First-principles data

Task: estimate the DFT-r2SCAN result for Cs3VO(CO3)(O2)2 (Cm).
Answer: first-stage gravimetric O₂ release capacity 5.4 %

Task: estimate the DFT-PBE result for orthorhombic Ni₂Ru (Immm).
Answer: formation energy from the elements 0.11 eV atom⁻¹

Q: What does r2SCAN+rVV10 give for hexagonal Mn₂OsO₃(OH)₃ (P6₃cm)?
A: The formation energy from the elements is -1.39 eV atom⁻¹.

Task: estimate the r2SCAN0 result for NaBeCl3 (C2/m).
Answer: computed minimum direct band gap 8.18 eV and ρ_calc 2.07 g/cm^3